| formula | space group | case | theory | remark | ionisation energy [eV] |
|---|---|---|---|---|---|
| AgSnCl3 (10-10) surface | R-3 | 4.1 Å slab | MGGAC | - | 6.66 |
| RbGaPH | P3m1 | (11-20) surface, 7.9 Å film | PBEsol | - | 3.71 |
| SrGaBi | Pnma | (010) surface, 9.7 Å film | HSE06 | - | 3.75 |
| RbMgSb (100) surface | P4/nmm | 12.1 Å slab | r2SCAN | - | 3.58 |
| YHOS | P21/m | (010) surface, 7.7 Å film | SCAN+rVV10 | - | 5.25 |
| In5PAs3Sb (100) surface | Imm2 | 8.7 Å slab | LDA | - | 4.90 |
| SnZnS2 | Cm | isolated sheet, 1 monolayer | HSE06+D3 | doubtful | 6.38 |
| MgBeSe2 | I-42d | (110) surface, 4.0 Å film | PBEsol | - | 6.25 |